Simulation summary

compound  case  theory  remark  P 2p3/2 CLS relative to P coordinated to 3 Cl in an isolated PCl3 molecule, with the pre-adsorption surface work function added [eV]
bare Cu(111)  P atom (bonded to 3 Cl, and to Cu of the surface) of intact adsorbed PCl3, coverage 1.14 per nm²  PBEsol ΔSCF on r2SCAN+rVV10 geometries  not checked against measurements; at best metastable, as a reacted form is lower  -2.57